Computed values

| Crystal | Symmetry | System | Method | Workfunction [eV] |
|---|---|---|---|---|
| (100) orthorhombic Ti2TaRu3 surface | Cmmm, orthorhombic | 8.7 Å thick | r2SCAN | 4.65 |